When MoOCl<sub>4</sub> on the 2×1 Si(100) surface, each dimer half OH- and half H-terminated, with the OH ends all on one side of the row (coverage 0.85 per nm², reacted: split into MoCl4 (on O) and O (on Si), 1 Mo-O bond opened) is calculated with rev-vdW-DF2//r2SCAN+rVV10 (remark: not checked against measurements; other products may be lower), the reactive adsorption energy from the gas (negative if exothermic) is -2.28 eV.
We ran HSE06-D3//r2SCAN+rVV10 on ZrCl<sub>4</sub> precursor or reactant on a dried a-SiO<sub>2</sub> film surface with strained, exposed Si and 1.4 free OH/nm² (coverage 0.69 per nm², reacted: split into ZrCl3 (on O) and Cl (on Si), 1 Zr-Cl bond opened) (remark: the same calculation in r2SCAN+rVV10 missed its lab check; one small patch, and a learned potential made the glass; the surface is metastable, as it has a lower form; other products may be lower) and found that its reactive adsorption energy from the gas (negative if exothermic) is -3.22 eV.
We ran r2SCAN+rVV10 on SiMe3Cl adsorbed on hydroxylated monoclinic HfO2(-111), with 2.3 terminal OH and 2.3 bridging OH per nm² (coverage 0.76 per nm², reacted: split into SiC3H9 (on O) and Cl (on Hf), 1 Si-Cl bond opened) (remark: not checked against measurements; other products may be lower) and found that its reactive adsorption energy from the gas (negative if exothermic) is -1.88 eV.